Simulation summary

At the PBEsol level, Ta6O (space group C2/m) shows an E$_{form}$ of -0.55 eV atom⁻¹.
At the Stillinger-Weber (force field) level, ordered Zn$_{0.5}$Hg$_{0.5}$Se$_{0.5}$Te$_{0.5}$ (space group P3m1) shows a frequency of the lowest Γ-point optical mode (negative values denote imaginary frequencies) of 22.04 cm⁻¹.
At the SevenNet-l3i5 (machine-learned potential) level, InO$_{3}$Sn (space group P$\bar{3}$1m) shows an E$_{form}$ of -1.39 eV atom⁻¹.
At the PBEsol level, CdHgS$_{6}$Zn$_{4}$ (space group P3m1) shows an elastic constant C$_{33}$ of 137.4 GPa, an elastic constant C$_{44}$ of 21.54 GPa, a Voigt-Reuss-Hill Poisson ratio ν$_{VRH}$ of 0.336, an isotropic aggregate V$_{P}$ of 4.558 km/s, a speed of sound (shear waves, polycrystal) of 2.263 km/s and a Θ$_{D}$ (elastic) of 273.5 K.